{"formula": "(101) Zr4TiZn surface", "sg": "P4/mmm", "case": "12.0-Å-thick slab", "xc": "r²SCAN", "work function Φ [eV]": 3.36}